{"formula": "α-quartz SiO2", "sg": "P3221", "case": "Ag on Si's site", "xc": "r²SCAN", "remark": "the spin is unsure", "Ag site-projected magnetic moment inside the PAW augmentation sphere, defect charge 0 [Bohr magnetons]": 0.20, "Ag site-projected magnetic moment inside the PAW augmentation sphere, defect charge -2 [Bohr magnetons]": 0.49}
{"formula": "OH-terminated amorphous HfO2 (6.7 OH nm⁻²)", "case": "N atom (in C8H25N4Zr; bonded to H, 2 C and Zr; donating an H bond to O) of reacted Zr(NMe2)4 (turned into C8H25N4Zr (with H from the slab, on Hf and O)), adsorption density 0.84 nm⁻²", "xc": "r²SCAN ΔSCF on r²SCAN+rVV10 geometries", "remark": "not checked against measurements; one small patch, and a learned potential made the glass; other products may be lower", "binding-energy shift of the N 1s photoelectron peak relative to the N site bonded to 2 C and Zr in the gas-phase TDMAZ precursor [eV]": 1.43, "N 1s initial-state CLS (vs. N bonded to 2 C and Zr in gas-phase TDMAZr) [eV]": 1.81, "final-state (screening) part of the N 1s shift (relative to N bonded to 2 C and Zr in gaseous Zr(NMe2)4) [eV]": -0.38}
{"formula": "InGaZnO4 in a low-density amorphous state at 5.24 g/cm³", "case": "O atom (bonded to 1 In and 2 Zn; to 1 In and 3 Zn without the defect; 3.31 Å from the defect) at an O vacancy (charge +2; the missing O was bonded to 2 In and 2 Zn; nearest metals Zn at 2.3 Å, In at 2.5 Å, Zn at 3.1 Å, Ga at 3.3 Å and In at 3.3 Å)", "xc": "HSE06 on r²SCAN geometries", "remark": "such values missed their lab check; a learned potential made the glass", "¹⁷O C_Q [MHz]": 4.63}
{"formula": "amorphous InGaZnO_x (In/Ga/Zn molar ratio 2/1/1)", "case": "O atom (bonded to 2 In and 2 Zn at 1.95 to 2.30 Å), sample 4, generated by quenching, no defect introduced", "xc": "r²SCAN with semicore states", "remark": "such values missed their lab check; a learned potential made the glass", "¹⁷O C_Q [MHz]": 2.37}
{"formula": "the reaction RuO2* → RuO* + O* on Ru(0001) precovered with 3.9 O per nm²", "case": "1.02 nm² cell", "xc": "optB88-vdW//rev-vdW-DF2", "remark": "the same calculation in rev-vdW-DF2 missed its lab check on clean surfaces' barriers; the layer rearranges into a higher form than its reference, and a lower one may exist; any barrier to entering the layer is left out", "TS energy vs. gas-phase reactant [eV]": -3.78}
{"formula": "NH2 adsorbed on Si(100)-(2×1), with one NH2 and one H on each dimer, and every NH2 on the same side of the row", "case": "adsorbed as the whole molecule, 0.85 per square nanometre", "xc": "HSE06-D3//r²SCAN+rVV10", "remark": "not checked against measurements; at best metastable, as a reacted form is lower in r2SCAN+rVV10; a bond of the surface opens", "E_slab+ads − E_slab − E_ads,free [eV]": -1.86}
{"formula": "α-Al2O3(0001) (hydroxylated, bridging OH: 15.3 nm⁻²)", "case": "band of the O-H stretch of weakly hydrogen-bonded OH bonded to two Al (one mode per cell) at the reacting site after the step O-H* + HfI4 → O-HfI3* + HI, 1.4 nm² per periodic cell", "xc": "GGA-PBEsol", "remark": "such values missed their lab check in r2SCAN+rVV10; the product may have lower forms", "harmonic frequency ω [cm^-1]": 3610}